K2VBr6 (C2/m, No. 12), (001) face, slab thickness = 5.9 Å
functional: r2SCAN+D3(BJ)-ATM
largest single-site spin moment (m_max): 1.086 μ_B

NiGeO3 (R-3, No. 148), (0001) face, slab thickness = 18.2 Å
functional: r2SCAN
largest single-site spin moment (m_max): 1.683 μ_B

VO3 (C2/m, No. 12)
functional: r2SCAN+D3(BJ)-ATM
largest single-site spin moment (m_max): 0.654 μ_B

Ti4Cu2O (Fd-3m, No. 227)
functional: HSE06
largest single-site spin moment (m_max): 0.411 μ_B

CsK2CoO2 (I4/mmm, No. 139)
functional: r2SCAN+rVV10
largest single-site spin moment (m_max): 1.750 μ_B

copper(II) tantalate (CuTa2O6) (P-1, No. 2), (001) face, slab thickness = 17.8 Å
functional: PBEsol
remark: not the ground state
largest single-site spin moment (m_max): 0.620 μ_B

Cs2NiCl5 (I4mm, No. 107)
functional: LDA
largest single-site spin moment (m_max): 0.600 μ_B

3R-silver indium oxide, rhodium dopant on a silver site (Rh_Ag), substitution level 1/7
functional: PBEsol
remark: doubtful: differences from other cells or methods may come from unequal k-meshes, smearings or other settings
largest single-site spin moment (m_max): 1.136 μ_B

CuFeBr3I (P1, No. 1), selenium dopant on a bromine site (Se_Br) (site 2 of 3), substitution level 1/12
functional: PBEsol
largest single-site spin moment (m_max): 3.502 μ_B

perovskite SmRhO3, (100) face, slab thickness = 5.7 Å
functional: HSE06
largest single-site spin moment (m_max): 4.906 μ_B

Li3TaO4 (P2/c), N substituting for O (5-fold site), 1 in 16
functional: PBEsol
largest single-site spin moment (m_max): 0.464 μ_B

HCrO2 (Cc, No. 9)
functional: r2SCAN
largest single-site spin moment (m_max): 2.526 μ_B